Computed values

At the r²SCAN+rVV10//rev-vdW-DF2 level, the overall W(s) deposition reaction from WCl$_6$(g) and B$_2$H$_6$(g), releasing 2 BCl$_3$(g) and 3 H$_2$(g) (remark: this method missed its lab check, putting depositions too far uphill) shows a reaction energy (electronic) of -1.52 eV, a Gibbs free energy change at 200 °C for gaseous reactants and products each at 1 bar of -3.73 eV, a Gibbs free energy change at 300 °C for gaseous reactants and products each at 1 bar of -4.10 eV and a Gibbs free energy change at 400 °C for gaseous reactants and products each at 1 bar of -4.48 eV.
At the RPBE//rev-vdW-DF2 level, the reaction Co(tmeda)Cl2(g) + chd(g) → Co(s) + tmeda(g) + C6H6(g) + 2 HCl(g) (chd: 1,3-cyclohexadiene, tmeda: tetramethylethylenediamine) (remark: this method missed its lab check, putting depositions too far uphill) shows a reaction energy (electronic) of 0.23 eV, a Gibbs free energy change at 200 °C for gaseous reactants and products each at 1 bar of -1.29 eV, a Gibbs free energy change at 300 °C for gaseous reactants and products each at 1 bar of -1.54 eV and a Gibbs free energy change at 400 °C for gaseous reactants and products each at 1 bar of -1.80 eV.
According to RPBE//rev-vdW-DF2, the reaction Ni(Me-amd)2(g) → Ni(s) + 1/2 C2H4(g) + 4 HCN(g) + 3 CH4(g) (Me-amd: N,N'-dimethylacetamidinate) (remark: this method missed its lab check, putting depositions too far uphill) has a reaction energy (electronic) of 1.92 eV, a Gibbs free energy change at 200 °C for gaseous reactants and products each at 1 bar of -3.24 eV, a Gibbs free energy change at 300 °C for gaseous reactants and products each at 1 bar of -4.19 eV and a Gibbs free energy change at 400 °C for gaseous reactants and products each at 1 bar of -5.13 eV.
According to rev-vdW-DF2, the reaction 1/8 [Al(N(CH3)2)3]2(g) + Cu(P(CH3)3)Cp(g) + 1/4 H2(g) → Cu(s) + 1/4 Al(N(CH3)2)2Cp(g) + 3/4 CpH(g) + P(CH3)3(g) + 1/4 CH3NCH2(g) (remark: this method missed its lab check, putting depositions too far uphill) has a reaction energy (electronic) of 0.22 eV, a Gibbs free energy change at 200 °C for gaseous reactants and products each at 1 bar of -0.45 eV, a Gibbs free energy change at 300 °C for gaseous reactants and products each at 1 bar of -0.58 eV and a Gibbs free energy change at 400 °C for gaseous reactants and products each at 1 bar of -0.70 eV.
According to optB88-vdW//rev-vdW-DF2, the reaction 3 MoO2Cl2(g) + 2 (CH3)2NNH2(g) → Mo(s) + 2 MoOCl3(g) + 4 CO(g) + 8 H2(g) + 2 N2(g) (remark: this method missed its lab check, putting depositions too far uphill) has a reaction energy (electronic) of 7.88 eV, a Gibbs free energy change at 200 °C for gaseous reactants and products each at 1 bar of -1.34 eV, a Gibbs free energy change at 300 °C for gaseous reactants and products each at 1 bar of -2.86 eV and a Gibbs free energy change at 400 °C for gaseous reactants and products each at 1 bar of -4.40 eV.
At the r²SCAN+rVV10//rev-vdW-DF2 level, the reaction Ir(EtCp)(cod)(g) + 1/2 CH3OH(g) → Ir(s) + cod(g) + EtCpH(g) + 1/2 HCHO(g) (EtCpH: 1-ethylcyclopentadiene, cod: 1,5-cyclooctadiene) (remark: this method missed its lab check, putting depositions too far uphill) shows a reaction energy (electronic) of 0.62 eV, a Gibbs free energy change at 200 °C for gaseous reactants and products each at 1 bar of -0.44 eV, a Gibbs free energy change at 300 °C for gaseous reactants and products each at 1 bar of -0.64 eV and a Gibbs free energy change at 400 °C for gaseous reactants and products each at 1 bar of -0.85 eV.